Calculated properties

| formula | system | theory | remark | result |
|---|---|---|---|---|
| Mg_Al at the Σ5 (310)[001] STGB of CsCl-type RuAl | one solute per 0.84 nm² of boundary area | r²SCAN | not checked against measurements | segregation energy from a substitutional site in bulk RuAl (negative if bound) (most stable site) -1.07 eV |
| substitutional Si on Ru sites at the RuAl(110)/TiN(111) interface (N-terminated TiN) | substitution at the most compressed Ru site, coverage one solute per 1.64 nm², 13 and 21 surface cells matched, relative rotation 11.3°, TiN strained 1.7% and -1.2% | r²SCAN | not checked against measurements; an idealized interface, with no sites tried inside the TiN | segregation energy from a substitutional site in bulk RuAl (negative if bound) -0.30 eV |
| Ru substituting for Al at the metastable form of the coincidence interface of RuAl(110) with O-terminated α-quartz SiO2(0001) | interface area per antisite atom 1.26 nm², commensurate at 10:6 surface cells, 0° twist, SiO2 strains 1.1% / -1% | PBEsol | not checked against measurements; an idealized interface, with no sites tried inside the SiO2; the partner has distorted; the clean interface may be only metastable; the interface was relaxed in a higher electronic state | segregation energy from a substitutional site in bulk RuAl (negative if bound) (most stable site) -0.82 eV |